Computed values

Q: What does r2SCAN+rVV10 give for the reaction Si-O + HBr → Si-Br + H-O of one molecule with one Si-O bond in a-SiOₓ (x = 1.75, Si$_{40}$O$_{70}$ model) (on average for 3 bonds taken as representative) (remark: this method missed its lab check on reaction energies; the glass is a bond-switching model; at some sites the attacked bond doesn't fully break)?
A: The ΔE$_{rxn}$ (vs. free molecule + empty glass, negative = favourable) is 1.31 eV.

Task: estimate the r2SCAN result for an In atom (bonded to 5 O; 2.53 Å from the defect) at an O vacancy with one H 3.9 Å away (charge -1; as H on metal; the missing O was bonded to 2 In and 1 Ga; the metals nearest to the vacant site are In at 1.6 Å, In at 2.0 Å, In at 2.9 Å, In at 3.5 Å and Ga at 3.5 Å) in amorphous InGaZnO$_{4}$ with a low mass density of 5.24 g cm⁻³ (remark: such values missed their lab check, which had only other elements; a learned potential made the glass; metals trap two of the electrons, and in HSE06 such forms are almost never as stable as charge +1).
Answer: ¹¹⁵In C_Q -151 MHz and electric-field-gradient (EFG) asymmetry η 0.57

Task: estimate the ωB97M-V//ωB97X-D3(BJ) result for the gas-phase dissociative electron attachment e⁻ + SeH(OSiMe3) → SeH + OSiMe3⁻ (remark: not checked against measurements).
Answer: minimum energy thermochemically required for the reaction at 0 K -0.26 eV

Q: What does PBEsol give for layered hexagonal AlN, held flat, with Si substituted on 6.25% of cation sites and 2.08% of cation sites left vacant for charge compensation (in-plane cell vectors of the wurtzite phase's (0001) plane scaled by -2% biaxial strain, one special quasi-random Al$_{44}$Si$_{3}$N$_{48}$ cell) (remark: the same calculation in HSE06 missed its lab check)?
A: The calculated energy band gap (counting any defect levels) is 3.29 eV.

Q: What does r2SCAN give for a Ga atom (with a share of the trapped electrons; neighbours O at 1.88, 1.89 and 1.96 Å; nearest metal Ga at 2.41 Å; 2.7 Å from the defect) at interstitial H (charge -1; as a hydroxyl; nearest metals Ga at 2.3 Å, Ga at 2.5 Å, Ga at 2.6 Å, Ga at 2.7 Å and Ga at 2.7 Å) in a-InGaO (In:Ga = 1:5) (remark: a learned potential made the glass; metals trap two of the electrons, and in HSE06 such forms are almost never as stable as charge +1; includes a lasting rearrangement of the glass)?
A: The increase in s-electron count within the atomic sphere relative to the same atom without the defect is 0.12.

Task: estimate the HISS result for an O vacancy in amorphous In2O3 (in cells of 150 atoms) (remark: a learned potential made the glass; not checked against measurements; leaves out sites that trap nothing; some of its traps are shallow in r2SCAN, and may ionise in a larger cell).
Answer: standard deviation over sites of the Fermi level at which charge states +2 and 0 have equal formation energy 0.30 eV and std. dev. of ε(+2/0) across sites, each charge state taken after any hop to lower energy 0.20 eV

Task: estimate the r2SCAN+rVV10 result for the etch step (*O)SiF3 + ClF3(g) → *OClF2 + SiF4(g) (ClF3 breaking the last Si-O back bond; once the site has reacted with 2 HF) on (101)-oriented α-cristobalite SiO$_{2}$ with 4.9 single surface silanol groups per square nanometer (simulation cell of 1.63 nm²).
Answer: outward dipole difference per cell, μ$_{final}$ − μ$_{initial}$, between the surfaces after and before the step, with any gaseous product desorbed -0.14 e Å

Task: estimate the RPBE + defect scattering theory result for a defect pair of the Cl interstitial and a vacancy on the Y sublattice in Al$_{3}$Y (P6$_{3}$/mmc) (remark: not checked against measurements; another form may be the real one).
Answer: direction-averaged residual resistivity per atomic percent in the dilute limit 55.2 μΩ cm per at.%

Task: estimate the HSE06-D3(BJ)//r2SCAN+rVV10 result for the reaction Zr* + F* + H2(g) → ZrH* + HF(g) at a top Zr atom (originally bonded to 6 F) on amorphous ZrF$_{4}$ (surface area of 1.39 nm² per cell) (remark: not checked against measurements; one site of one small amorphous model).
Answer: reaction energy for uptake of the ligand 1.76 eV

Task: estimate the HSE06 result for Cd on Ga's site in GaAlSb2 (P-4m2) (an ordered alloy) (remark: spin-orbit coupling matters here, and is left out; may be too deep; not checked against measurements).
Answer: acceptor level (-/0) above E$_{v}$ 0.16 eV and acceptor level (-/0) below E$_{c}$ 0.93 eV

Task: estimate the optB88-vdW on rev-vdW-DF2 geometries result for an ordered monolayer of the phosphonic acid C8H19O3P (R-PO(OH)2 → RPO3H* + ½ H2, R = octyl) on bare CoSi2(111), ending in a Si-Co-Si trilayer (4.1 molecules/nm², 2 per cell) (remark: not checked against measurements; noisy by about 0.05 eV).
Answer: work function of the surface without the monolayer 5.32 eV

Task: estimate the r2SCAN+rVV10 result for the reaction Si3H8(g) → Si2H5* + SiH3* (dissociative adsorption) at two neighbouring top atoms (bare Si and bare Si) on otherwise H-saturated Si(111) (A = 1.15 nm² per surface cell) (remark: not checked against measurements).
Answer: E$_{ads}$ of the unreacted molecule (negative = bound) -0.39 eV and reaction energy relative to the separated reactants -2.83 eV